Calculated properties

Crystal, Space group, System, Functional, Substitution energy [eV]
AgAl2Cu2, "R3m, no. 160", "Ga-on-Al substitution (Ga_Al) (next to 3 Ag, 6 Al and 3 Cu), 1 in 14", PBE, 0.17